{"formula": "K2ZnSb(SH)S3", "sg": "P-1, No. 2", "case": "neutral vacant Zn site", "xc": "DFT-r2SCAN", "ΔM_tot per vacancy [μ_B]": 0.00}
{"formula": "BaCa4S5", "sg": "I4/mmm, No. 139", "case": "neutral vacant S site", "xc": "DFT-r2SCAN", "ΔM_tot per vacancy [μ_B]": 0.00}
{"formula": "HfNiPd", "sg": "P4/nmm", "case": "neutral Ni vacancy", "xc": "DFT-r2SCAN", "ΔM_tot per vacancy [μ_B]": 0.00}
{"formula": "BeZnSi2As4", "sg": "I-4, No. 82", "case": "neutral vacant Zn site", "xc": "DFT-r2SCAN", "ΔM_tot per vacancy [μ_B]": 0.00}
{"formula": "CuHg3Br7", "sg": "R-3, No. 148", "case": "neutral vacant Hg site", "xc": "r²SCAN+rVV10", "remark": "unsure", "ΔM_tot per vacancy [μ_B]": 0.00}
{"formula": "layered perovskite La2Ti2O7", "sg": "P2_1, No. 4", "case": "neutral vacant O site", "xc": "DFT-r2SCAN", "ΔM_tot per vacancy [μ_B]": 0.00}
{"formula": "Ir19Al17Si25", "sg": "Imm2, No. 44", "case": "neutral vacant Ir site", "xc": "DFT-r2SCAN", "ΔM_tot per vacancy [μ_B]": 0.00}
{"formula": "NaMn5Al4Si5O20(AsO4)", "sg": "I-4c2, No. 120", "case": "neutral vacant O site", "xc": "r²SCAN+U", "ΔM_tot per vacancy [μ_B]": 0.00}
{"formula": "Li18Zr9AsN17", "sg": "P3m1, No. 156", "case": "neutral vacant N site", "xc": "DFT-r2SCAN", "ΔM_tot per vacancy [μ_B]": 0.00}
{"formula": "Ag2CuAsSe4", "sg": "I-4, No. 82", "case": "neutral vacant Ag site", "xc": "r²SCAN+rVV10", "ΔM_tot per vacancy [μ_B]": 0.00}
{"formula": "LiBN", "sg": "Immm, No. 71", "case": "neutral vacant B site", "xc": "r²SCAN+rVV10", "ΔM_tot per vacancy [μ_B]": 0.00}
{"formula": "MnRuGa2", "sg": "I4/mmm, No. 139", "case": "neutral vacant Mn site", "xc": "DFT-r2SCAN", "ΔM_tot per vacancy [μ_B]": 4.45}
{"formula": "Sc2Cr2C3", "sg": "C2/m, No. 12", "case": "neutral vacant C site", "xc": "DFT-r2SCAN", "ΔM_tot per vacancy [μ_B]": 0.00}
{"formula": "WNiPt", "sg": "P21/m", "case": "neutral Ni vacancy", "xc": "DFT-r2SCAN", "ΔM_tot per vacancy [μ_B]": 0.00}
{"formula": "Be9C3N2", "sg": "Pnnm, No. 58", "case": "neutral vacant N site", "xc": "DFT-r2SCAN", "ΔM_tot per vacancy [μ_B]": 0.00}
{"formula": "La3Ga3Mo2O12", "sg": "P1, No. 1", "case": "neutral vacant Ga site", "xc": "DFT-r2SCAN", "ΔM_tot per vacancy [μ_B]": -1}
{"formula": "PtSe4", "sg": "P21/c", "case": "neutral Se vacancy", "xc": "r²SCAN+D4", "ΔM_tot per vacancy [μ_B]": 0.00}
{"formula": "K2W7N12", "sg": "P-31m, No. 162", "case": "neutral vacant N site", "xc": "DFT-r2SCAN", "ΔM_tot per vacancy [μ_B]": 0.00}
{"formula": "MgGe2Te2", "sg": "P-3m1, No. 164", "case": "neutral vacant Ge site", "xc": "r²SCAN+rVV10", "ΔM_tot per vacancy [μ_B]": 0.00}
{"formula": "TlBa2NbO6", "sg": "Fm-3m, No. 225", "case": "neutral vacant O site", "xc": "DFT-HSE06", "ΔM_tot per vacancy [μ_B]": 0.00}
{"formula": "Rb2HgCd2Te4", "sg": "I222, No. 23", "case": "neutral vacant Cd site", "xc": "r²SCAN+rVV10", "ΔM_tot per vacancy [μ_B]": 0.00}
{"formula": "thortveitite-type Mg2As2O7", "sg": "C2/m", "case": "neutral O vacancy", "xc": "DFT-r2SCAN", "ΔM_tot per vacancy [μ_B]": 0.00}
{"formula": "Cr2GeC", "sg": "Pmmn, No. 59", "case": "neutral vacant Ge site", "xc": "DFT-r2SCAN", "ΔM_tot per vacancy [μ_B]": 0.61}
{"formula": "TlTaO4", "sg": "P2/c", "case": "neutral O vacancy", "xc": "DFT-HSE06", "ΔM_tot per vacancy [μ_B]": 0.00}
{"formula": "CuAl3O6", "sg": "P-1, No. 2", "case": "neutral vacant O site", "xc": "DFT-r2SCAN", "ΔM_tot per vacancy [μ_B]": 2}
{"formula": "Nd15Al16O48", "sg": "R32", "case": "neutral O vacancy", "xc": "DFT-r2SCAN", "remark": "4f moments left out", "ΔM_tot per vacancy [μ_B]": -2.72}
{"formula": "NaBa2Sr2SiS4", "sg": "P-4, No. 81", "case": "neutral vacant S site", "xc": "DFT-r2SCAN", "ΔM_tot per vacancy [μ_B]": 0.00}
{"formula": "Rb3Cu3W2S7", "sg": "P2_1, No. 4", "case": "neutral vacant Cu site", "xc": "DFT-r2SCAN", "ΔM_tot per vacancy [μ_B]": 0.86}
{"formula": "NaBa2SrCdAsS3", "sg": "R3m", "case": "neutral S vacancy", "xc": "DFT-r2SCAN", "ΔM_tot per vacancy [μ_B]": 0.00}
{"formula": "Cd2HfSiO6", "sg": "P2_1/c, No. 14", "case": "neutral vacant O site", "xc": "DFT-r2SCAN", "ΔM_tot per vacancy [μ_B]": 0.00}
{"formula": "MnFe3Al4", "sg": "I4/mmm", "case": "neutral Fe vacancy", "xc": "DFT-r2SCAN", "ΔM_tot per vacancy [μ_B]": -3.01}
{"formula": "GaBO3", "sg": "P6_322, No. 182", "case": "neutral vacant O site", "xc": "DFT-HSE06", "ΔM_tot per vacancy [μ_B]": 0.00}